Relaxed structures from a DFT study of these cases:
- solid Fe(C8H15N2O)2 (C8H15N2O has SMILES CC([O-])=C(C)N=NC(C)(C)C); molecular crystal
- gaseous Fe(C8H15N2O)2 (C8H15N2O has SMILES CC([O-])=C(C)N=NC(C)(C)C)

They can include metastable forms, forms that only their symmetry keeps from distorting, and reference structures, such as a clean host or a free molecule. Many lattices were held, and may come from another functional.

The crystal (Fe(C8H15N2O)2, net moment 24 μB), relaxed in rev-vdW-DF2 with the lattice free:
{"group": "P2_1", "cell": {"a": 11.171, "b": 8.037, "c": 31.216, "beta": 90.02}, "sites": [["C", "2a", 0.0026, 0.9518, 0.3632], ["C", "2a", 0.0096, 0.3354, 0.8123], ["C", "2a", 0.0342, 0.9801, 0.0033], ["C", "2a", 0.0504, 0.2985, 0.5174], ["C", "2a", 0.0528, 0.337, 0.1684], ["C", "2a", 0.0678, 0.9365, 0.6564], ["C", "2a", 0.0712, 0.3402, 0.4386], ["C", "2a", 0.1025, 0.8958, 0.7346], ["C", "2a", 0.1028, 0.9246, 0.0779], ["C", "2a", 0.1205, 0.4083, 0.7456], ["C", "2a", 0.1235, 0.4297, 0.0966], ["C", "2a", 0.1337, 0.3658, 0.7931], ["C", "2a", 0.1352, 0.9033, 0.3605], ["C", "2a", 0.1395, 0.3114, 0.4804], ["C", "2a", 0.1441, 0.9593, 0.032], ["C", "2a", 0.1629, 0.8236, 0.3171], ["C", "2a", 0.1634, 0.3743, 0.1413], ["C", "2a", 0.1635, 0.9216, 0.6912], ["C", "2a", 0.167, 0.7827, 0.3967], ["C", "2a", 0.1995, 0.5071, 0.8163], ["C", "2a", 0.224, 0.8164, 0.0162], ["C", "2a", 0.228, 0.4545, 0.4885], ["C", "2a", 0.2415, 0.5098, 0.1617], ["C", "2a", 0.2491, 0.7769, 0.6814], ["C", "2a", 0.2498, 0.9525, 0.8913], ["C", "2a", 0.2708, 0.3683, 0.2838], ["C", "2a", 0.2728, 0.0121, 0.8461], ["C", "2a", 0.2748, 0.3962, 0.9427], ["C", "2a", 0.2786, 0.2894, 0.3277], ["C", "2a", 0.2921, 0.3244, 0.9871], ["C", "2a", 0.3034, 0.9434, 0.5154], ["C", "2a", 0.3041, 0.8697, 0.56], ["C", "2a", 0.3229, 0.3517, 0.6064], ["C", "2a", 0.3244, 0.9335, 0.2217], ["C", "2a", 0.3252, 0.2839, 0.6516], ["C", "2a", 0.3252, 0.0055, 0.1769], ["C", "2a", 0.3592, 0.3558, 0.3582], ["C", "2a", 0.3642, 0.9349, 0.8219], ["C", "2a", 0.3811, 0.3931, 0.014], ["C", "2a", 0.3823, 0.8794, 0.4841], ["C", "2a", 0.4014, 0.9362, 0.1455], ["C", "2a", 0.4038, 0.3546, 0.682], ["C", "2a", 0.4375, 0.5014, 0.3469], ["C", "2a", 0.4409, 0.8028, 0.8421], ["C", "2a", 0.4618, 0.5286, 0.9978], ["C", "2a", 0.4664, 0.7397, 0.495], ["C", "2a", 0.4847, 0.7951, 0.1562], ["C", "2a", 0.4881, 0.4914, 0.669], ["Fe", "2a", 0.293, 0.1061, 0.4204], ["Fe", "2a", 0.3136, 0.1413, 0.7487], ["Fe", "2a", 0.3185, 0.1695, 0.0822], ["H", "2a", 0.0004, 0.7376, 0.8468], ["H", "2a", 0.0037, 0.949, 0.8293], ["H", "2a", 0.0052, 0.9118, 0.482], ["H", "2a", 0.0076, 0.8282, 0.658], ["H", "2a", 0.009, 0.2368, 0.4321], ["H", "2a", 0.0094, 0.691, 0.4872], ["H", "2a", 0.0138, 0.0494, 0.6613], ["H", "2a", 0.0164, 0.2998, 0.8462], ["H", "2a", 0.0182, 0.4554, 0.4409], ["H", "2a", 0.0184, 0.5068, 0.6054], ["H", "2a", 0.0186, 0.5433, 0.6619], ["H", "2a", 0.0199, 0.5864, 0.9856], ["H", "2a", 0.0218, 0.3676, 0.9948], ["H", "2a", 0.0363, 0.7348, 0.2052], ["H", "2a", 0.0444, 0.0021, 0.7427], ["H", "2a", 0.0454, 0.9489, 0.1903], ["H", "2a", 0.046, 0.7836, 0.7333], ["H", "2a", 0.0462, 0.8124, 0.078], ["H", "2a", 0.0493, 0.0286, 0.0906], ["H", "2a", 0.0551, 0.3418, 0.6413], ["H", "2a", 0.0595, 0.0023, 0.9698], ["H", "2a", 0.0619, 0.5177, 0.7422], ["H", "2a", 0.0667, 0.5411, 0.0997], ["H", "2a", 0.0708, 0.3323, 0.0805], ["H", "2a", 0.078, 0.2961, 0.2007], ["H", "2a", 0.0797, 0.3049, 0.7277], ["H", "2a", 0.0953, 0.2843, 0.5485], ["H", "2a", 0.1072, 0.9432, 0.6243], ["H", "2a", 0.1087, 0.6725, 0.3949], ["H", "2a", 0.1169, 0.7028, 0.3145], ["H", "2a", 0.132, 0.3527, 0.4109], ["H", "2a", 0.1338, 0.9036, 0.2906], ["H", "2a", 0.1497, 0.6247, 0.8132], ["H", "2a", 0.1531, 0.84, 0.4284], ["H", "2a", 0.1677, 0.8787, 0.7608], ["H", "2a", 0.1745, 0.6979, 0.0163], ["H", "2a", 0.1785, 0.9019, 0.0999], ["H", "2a", 0.1798, 0.0297, 0.906], ["H", "2a", 0.18, 0.5735, 0.4922], ["H", "2a", 0.191, 0.6271, 0.1646], ["H", "2a", 0.1994, 0.6591, 0.6782], ["H", "2a", 0.2001, 0.4629, 0.076], ["H", "2a", 0.2073, 0.4392, 0.7308], ["H", "2a", 0.2078, 0.297, 0.2639], ["H", "2a", 0.2102, 0.4772, 0.8505], ["H", "2a", 0.2114, 0.3182, 0.9247], ["H", "2a", 0.2198, 0.8214, 0.8922], ["H", "2a", 0.2383, 0.5241, 0.9437], ["H", "2a", 0.2398, 0.4986, 0.285], ["H", "2a", 0.2554, 0.842, 0.9833], ["H", "2a", 0.2557, 0.7497, 0.5615], ["H", "2a", 0.2599, 0.8025, 0.3136], ["H", "2a", 0.2599, 0.9568, 0.5821], ["H", "2a", 0.2608, 0.741, 0.3945], ["H", "2a", 0.2722, 0.4708, 0.1937], ["H", "2a", 0.2726, 0.2656, 0.5858], ["H", "2a", 0.2728, 0.0163, 0.2427], ["H", "2a", 0.2787, 0.4748, 0.6048], ["H", "2a", 0.279, 0.4306, 0.5181], ["H", "2a", 0.2823, 0.8091, 0.2228], ["H", "2a", 0.2889, 0.5255, 0.802], ["H", "2a", 0.2912, 0.4672, 0.4616], ["H", "2a", 0.2966, 0.801, 0.6511], ["H", "2a", 0.3026, 0.8023, 0.0373], ["H", "2a", 0.3156, 0.7624, 0.7073], ["H", "2a", 0.3205, 0.5332, 0.1414], ["H", "2a", 0.3304, 0.9609, 0.9117], ["H", "2a", 0.3583, 0.3686, 0.2672], ["H", "2a", 0.3593, 0.4021, 0.9244], ["H", "2a", 0.3863, 0.6024, 0.3317], ["H", "2a", 0.3866, 0.7023, 0.8562], ["H", "2a", 0.3956, 0.847, 0.5719], ["H", "2a", 0.4122, 0.6273, 0.981], ["H", "2a", 0.4134, 0.3671, 0.5929], ["H", "2a", 0.4151, 0.9201, 0.2351], ["H", "2a", 0.4233, 0.6436, 0.5148], ["H", "2a", 0.4289, 0.3448, 0.8322], ["H", "2a", 0.4361, 0.9401, 0.3496], ["H", "2a", 0.4446, 0.5843, 0.6484], ["H", "2a", 0.4496, 0.7128, 0.1813], ["H", "2a", 0.4569, 0.2871, 0.4863], ["H", "2a", 0.4741, 0.9771, 0.0257], ["H", "2a", 0.4754, 0.0527, 0.3023], ["H", "2a", 0.4822, 0.5487, 0.3758], ["H", "2a", 0.4875, 0.0827, 0.9754], ["H", "2a", 0.4929, 0.9641, 0.6764], ["H", "2a", 0.4942, 0.8556, 0.8686], ["H", "2a", 0.4968, 0.2226, 0.873], ["H", "2a", 0.4981, 0.2503, 0.182], ["H", "2a", 0.4989, 0.1833, 0.5346], ["N", "2a", 0.2052, 0.144, 0.8341], ["N", "2a", 0.2104, 0.0576, 0.3663], ["N", "2a", 0.2105, 0.2123, 0.7965], ["N", "2a", 0.2118, 0.1497, 0.3321], ["N", "2a", 0.2127, 0.155, 0.4753], ["N", "2a", 0.2204, 0.1138, 0.0322], ["N", "2a", 0.2216, 0.1911, 0.9957], ["N", "2a", 0.2304, 0.0771, 0.5111], ["N", "2a", 0.239, 0.0761, 0.6942], ["N", "2a", 0.2403, 0.2214, 0.1366], ["N", "2a", 0.2529, 0.1503, 0.6576], ["N", "2a", 0.2534, 0.1407, 0.1722], ["O", "2a", 0.3739, 0.2939, 0.3963], ["O", "2a", 0.3903, 0.9754, 0.7826], ["O", "2a", 0.3922, 0.9404, 0.4457], ["O", "2a", 0.4026, 0.341, 0.0528], ["O", "2a", 0.4094, 0.9923, 0.1065], ["O", "2a", 0.4121, 0.3039, 0.7215]]}

A free molecule (16 C, 1 Fe, 30 H, 4 N and 2 O atoms, net moment 4 μB), relaxed in rev-vdW-DF2:
53
pbc="F F F"
H 4.041 1.567 -2.643
H 4.298 3.001 -1.619
H 3.093 3.05 -2.919
H -4.117 -1.8 2.363
H -3.672 -1.08 3.93
H -2.954 -2.623 3.432
H 1.694 4.567 -1.6
H 2.932 4.51 -0.338
H 1.213 4.741 0.116
H -0.88 -2.067 4.609
H 0.133 -0.61 4.855
H -1.642 -0.55 5.104
H 1.043 -2.112 1.439
H -0.142 -2.17 0.098
H 1.046 -3.48 0.298
H 1.889 -3.18 -2.084
H 2.389 -1.552 -2.636
H 0.667 -1.899 -2.308
H 3.471 -1.628 0.983
H 3.53 -3.043 -0.106
H 4.052 -1.434 -0.695
H -3.396 -1.537 -1.082
H -1.805 -1.592 -1.893
H -3.183 -0.792 -2.696
H -4.046 1.461 -1.797
H -3.296 2.165 -0.336
H -4.295 0.691 -0.2
H -1.053 2.08 -1.477
H -1.756 1.303 -2.918
H -0.394 0.527 -2.075
N 2.467 0.496 -1.141
N -2.486 -0.553 1.072
O 0.769 2.352 0.375
O 0.011 0.039 2.502
C 2.492 1.846 -1.201
C -2.182 -0.896 2.344
C 1.692 2.736 -0.449
C -0.991 -0.586 3.037
N 1.642 -0.187 -0.409
N -1.679 0.074 0.273
C 3.534 2.402 -2.143
C -3.286 -1.639 3.061
C 1.893 4.224 -0.571
C -0.834 -0.972 4.485
C 0.899 -2.393 0.384
C 1.699 -2.101 -1.979
C 3.329 -1.961 -0.057
C -2.702 -0.975 -1.723
C -3.57 1.221 -0.833
C -1.317 1.111 -1.927
C 1.897 -1.669 -0.521
C -2.326 0.355 -1.06
Fe 0.184 0.566 0.681

A free molecule (16 C, 1 Fe, 30 H, 4 N and 2 O atoms, net moment 4 μB), relaxed in rev-vdW-DF2:
53
pbc="F F F"
H -3.678 -3.258 -1.306
H -2.529 -4.545 -1.749
H -2.898 -3.255 -2.908
H 3.384 2.738 2.915
H 3.456 3.493 1.303
H 4.666 2.276 1.779
H -0.631 -3.392 -3.799
H -0.292 -4.684 -2.64
H 1.029 -3.589 -3.155
H 3.373 0.48 3.838
H 3.477 -1.198 3.22
H 4.657 0.047 2.703
H -0.153 -0.058 2.754
H -0.582 1.288 1.656
H -1.5 1.035 3.159
H -3.699 0.912 1.882
H -3.846 -0.221 0.504
H -2.789 1.214 0.377
H -2.99 -1.021 3.43
H -3.189 -2.148 2.053
H -1.64 -2.083 2.94
H -1.228 0.635 -1.682
H 0.104 0.11 -2.755
H -0.9 1.515 -3.194
H -0.661 3.72 -1.945
H 0.46 3.818 -0.553
H -1.038 2.852 -0.432
H 2.218 1.469 -2.931
H 2.365 3.023 -2.064
H 1.247 2.874 -3.455
N -2.037 -1.864 -0.189
N 1.981 1.924 0.188
O 0.666 -2.005 -1.331
O 1.943 -0.766 1.368
C -1.643 -2.615 -1.241
C 2.693 1.5 1.257
C -0.336 -2.7 -1.771
C 2.691 0.198 1.805
N -1.261 -1.052 0.46
N 1.132 1.188 -0.462
C -2.741 -3.466 -1.837
C 3.6 2.553 1.849
C -0.037 -3.646 -2.905
C 3.602 -0.141 2.956
C -0.99 0.519 2.332
C -3.153 0.428 1.057
C -2.483 -1.481 2.567
C -0.427 0.986 -2.352
C -0.222 3.158 -1.106
C 1.663 2.353 -2.579
C -1.982 -0.394 1.609
C 0.535 1.931 -1.63
Fe 0.614 -0.652 0.009
